zinc-blende GeSi, interstitial F atom neighboring Sn on the Ge site, an ordered alloy, charge +1, C1 but nearly Cs symmetry, local vibrational mode: the highest of 5 found about its light atoms, mainly a stretch of Si-F | r2SCAN (remark: the defect has a further local mode, which wasn't calculated) | ²⁸Si→³⁰Si isotope shift of the harmonic frequency for one Si atom 1.68 Å from the defect's F: -7.5 cm⁻¹
a shorted capacitor of wurtzite AlN (0001) between Pt(111) electrodes, 8 cation planes thick, fcc Pt strained to fit the film, single domain, with 1/3 O added for each outermost cation at its top interface | PBEsol on r2SCAN+rVV10 geometries (remark: not checked against measurements; an electrode reconstructed; an interface reacted) | difference in electron barrier height averaged over both contacts (upward minus downward polarisation): -0.55 eV | [E(P↑) − E(P↓)]/A: 0.44 J/m²
tetragonal PbTiO3 (P4mm), interstitial K | HSE06 (remark: a lower state may be missing; this method missed its lab check on levels) | ZPL (h⁺ capture at q = 0): 2.75 eV | Franck-Condon shift d_FC for capture of a hole by a center of charge 0: 0.76 eV | mean energy of the phonons coupled to hole capture by a centre of charge 0: 78 meV | lower-bound Huang-Rhys factor for capture of a hole by the defect with charge 0: 9.7 | classical activation barrier to radiationless hole capture at a centre of charge 0: 1.32 eV | emission peak energy for radiative hole capture in charge state 0: 1.99 eV
Mg in place of one Ni atom 4.0 Å below the ferromagnetic Ni(111) surface | r2SCAN+rVV10 on rescaled rev-vdW-DF2 geometries (remark: the same calculation in rev-vdW-DF2 missed its lab check on pure metals) | E_f(Mg_Ni) vs. solid Mg and FM bulk Ni: 0.14 eV
the reaction NH3* → NH2* + H* on Si/Ti-terminated Ti5Si3(0001) | harmonic transition-state theory on r2SCAN+rVV10//rev-vdW-DF2 (remark: the same calculation in rev-vdW-DF2 missed its lab check on barriers; run without spin, with rev-vdW-DF2's change with spin added; the program warned about an electronic state) | lg(k_fwd/s⁻¹) at 200 °C: 6.6 | lg(k_fwd/s⁻¹) at 300 °C: 7.6 | lg(k_fwd/s⁻¹) at 400 °C: 8.3 | log10 k_b (s⁻¹ per site, unit coverages) at 300 °C: -8.4 | log10 of the reactive sticking coefficient at 300 °C: 0.0
m-HfO₂, interstitial Cu atom neighboring Sc on the Hf site, charge -1, spin 1/2, about C1 symmetry, nucleus: O with 4 Hf at 2.09 to 2.30 Å and 1 Cu at 2.27 Å, 2.27 Å from the atom with the most spin | r2SCAN on HSE06 geometries (remark: this charge is never the stable one) | ¹⁷O quadrupolar coupling constant C_Q: 1.14 MHz | N↑ − N↓ in the atom's Voronoi cell: 0.076 electrons
amorphous Si₂N₂O terminated with 1.7 NH₂, 3.4 OH and 3.4 NH per nm², surface N atom (bonded to 2 H and Si, and to Hf of the adsorbate; level with the adsorbate-free surface's top heavy atom; one of 2 alike) beside intact adsorbed HfCl4, surface concentration Γ = 0.85 nm⁻² | r2SCAN on r2SCAN+rVV10 geometries (remark: one small patch, and a learned potential made the glass; the surface is metastable, as it has a lower form) | ground-state partial charge on N from Bader analysis: -1.62 e | Bader charge on N in the core-hole state, including the charge of the hole: -1.44 e
threefold-coordinated Si atom (O_3≡Si•) near the interface of SiO₂ on Si(001) (model 2), 2.6 Å into the amorphous SiO2 from interface 1, total charge 0, reaction: Si-F + H2O → Si-OH + HF | r2SCAN+rVV10 + transition-state theory with a kT/h prefactor (remark: one path at one site in one model; not checked against measurements) | decadic logarithm of the forward rate constant in 1/s, corrected for zero-point energy, at 125 °C: -4.7 | decadic logarithm of the forward rate constant in 1/s, corrected for zero-point energy, at 400 °C: 2.7 | log10(k_reverse [s⁻¹]) at 125 °C, incl. ZPE: 4.0 | log10(k_reverse [s⁻¹]) at 400 °C, incl. ZPE: 7.8